We ran r²SCAN on a (011)-oriented surface of cesium silver bismuth fluoride CsAg₇Bi₈F₃₂ (Immm, no. 71) and found that its surface formation energy is 0.4 J/m2.
We ran r2SCANh on Ag₂₃GaBAs₇S₃₂ (Cm, no. 8) and found that its ρ is 4.84 g/cc.
We ran r²SCAN on Pd₃Be₁₆Zn₅ intermetallic (P4̄3m, no. 215) and found that its ΔEf is -0.2 eV per atom.
We ran RPBE on the (211) surface of Mo2CoB2 (Immm) (remark: on (211), nearest to B and Co) and found that its RPBE energy barrier for dissociative chemisorption of N₂(g) is 0.54 eV, its ΔE‡(N₂* dissociation, RPBE) is 0.99 eV and its RPBE transition-state energy for N₂ dissociation is 0.54 eV.
We ran r2SCAN+rVV10 on the cesium scandium bromide Cs₃ScBr₆ (R3̄c, no. 167) and found that its ρ is 3.71 g/cc, its formation energy ΔEcp relative to the most competing phases is 24 meV per atom and its cohesive energy per atom is 3.59 eV per atom.
We ran r²SCAN on Zn24S23 (Cm) and found that its ρ is 4.18 g/cc, its formation energy ΔEcp relative to the most competing phases is 43 meV per atom and its cohesive energy per atom is 3.11 eV per atom.
When a (011)-oriented surface of Cs₁₅CuPd₈I₁₆Cl₃₂ (Cm, no. 8) is calculated with r²SCAN, the surface formation energy is 0.1 J/m2.
We ran r²SCAN on V3Pd22In7 (Fmmm) and found that its Js is 0.00 T and its abs(P(EF)) is 0.00 %.
We ran r²SCAN on the lutetium actinium aluminum oxide Lu₂Ac₃Al₃O₁₂ (Ia3̄d, no. 230) and found that its incompressibility is 146 GPa.
We ran r²SCAN on CoNi4Sb4Te (Cmcm) and found that its ΔEf is -0.2 eV per atom.
We ran r2SCAN+rVV10 on Ge₃SbAs₂ (C2/m, no. 12) and found that its volume per atom is 25 Å^3/atom.
When the (10-12) surface of NiAs-type TiAs (P63/mmc) is calculated with r²SCAN, the surface formation energy is 1.4 J/m2.
When the cesium praseodymium oxide CsPrO₂ (P6₃/mmc, no. 194) is calculated with r²SCAN, the incompressibility is 74 GPa.
When the lithium europium arsenide LiEuAs (Pnma, no. 62) is calculated with r²SCAN, the net magnetization is 2.3 μ_B/atom.
We ran r²SCAN on a (112̄2)-oriented surface of titanium oxide Ti₃O (P3̄1c, no. 163) and found that its surface formation energy is 2.0 J/m2.
When CdInAsTe (R3m, no. 160) is calculated with r2SCAN+rVV10, the net magnetization is 0.0 μ_B/atom.
We ran r2SCAN+rVV10, without spin-orbit coupling, at 300 K on AgCuMgSiTe₄ (Pc, no. 7) and found that its conduction-band density of states effective mass is 0.82 m0 and its hole DOS mass is 0.90 m0.
When the palladium platinum antimonide Pd₃PtSb₄ (P6₃/mmc, no. 194) is calculated with r²SCAN, the incompressibility is 120 GPa.
When ZnInAl₄As₅Te (Pc, no. 7) is calculated with HSE06 with spin-orbit coupling where it matters, averaged at 300 K, over all directions, the direction-averaged hole mass from HSE06 is 0.55 m0.
We ran r2SCAN+U on the nickel oxide Ni₉O₁₄ (P1̄, no. 2) and found that its ρ is 5.33 g/cc and its formation energy ΔEcp relative to the most competing phases is 63 meV per atom.
When wolframite-type ScTaO4 (P2/c) is calculated with evGW0 from r2SCAN, the lowest direct quasiparticle bandgap at the evGW₀ level is 6.70 eV.
We ran r2SCAN+rVV10 on Lu2Y2C3 (I213) and found that its ΔEf is -0.5 eV per atom.
We ran r2SCAN+rVV10 on ScZrAsP (P4/nmm, no. 129) and found that its net magnetization is 0.0 μ_B/atom.
We ran r²SCAN on ordered CsBa₀.₅Sr₀.₅I₃ (P2₁/c, no. 14) and found that its net magnetization is 0.0 μ_B/atom.
We ran r²SCAN on the (11-24) surface of Ba3SbBO3 (P63/mmc) and found that its surface formation energy is 0.7 J/m2.
When the scandium vanadium oxide ScVO₃ (Pnma, no. 62) is calculated with HSE06 (on a learned potential's structures, which DFT didn't relax again where its forces were small, with any size correction from that potential's own relaxations, and in HSE06's lattice), the HSE06 diffusion barrier for interstitial copper along the most favourable path is 0.34 eV.
When Cs₁₀Ge₄Te₃ (R3m, no. 160) is calculated with r2SCAN+rVV10, the ΔEf is -0.8 eV per atom.
We ran r²SCAN on a (010)-oriented surface of Nd₃Ni₂In₂Sn₅ intermetallic (Cmmm, no. 65) (ISPIN = 1) and found that its surface formation energy is 0.9 J/m2.
When the hafnium niobium germanide Hf₂Nb₃Ge₄ (Pnma, no. 62) is calculated with r²SCAN, the computed band gap is 0.0 eV.
When ZrGeTe (P4/nmm, no. 129) is calculated with r2SCAN+rVV10, the incompressibility is 51 GPa.
We ran NEVPT2 on the magnesium chromium oxide MgCrO₄ (R3̄c, no. 167) and found that its position of the ³T_2(³F) band of Ni²⁺ is 1.13 eV, its Ni²⁺ ³T_1(F) absorption band energy is 1.90 eV and its Ni²⁺ ³T_1(P) band position is 3.49 eV.
We ran HSE on CdGaON (Pca2₁, no. 29) and found that its net magnetization is 0.0 μ_B/atom.